Computed values

F-decorated O vacancy near the interface of amorphous HfO$_{2}$ on amorphous InGaZn$_{4}$O$_{7}$, 0.1 angstroms inside the InGaZn$_{4}$O$_{7}$ (amorphous) from interface 2 by DFT (r2SCAN) (remark: one site in one model; shallow levels aren't counted) -> thermodynamically stable charge state for all Fermi levels in the gap of amorphous InGaZn$_{4}$O$_{7}$ 1 e
Sn on Zn's site near the interface of amorphous Al2O3 on amorphous InGaZn4O7, 2.3 Å into the amorphous InGaZn4O7 from interface 1 by hybrid DFT (HSE06) (remark: one site in one model; shallow levels aren't counted) -> thermodynamically stable charge state for all Fermi levels in the gap of amorphous InGaZn$_{4}$O$_{7}$ 2 e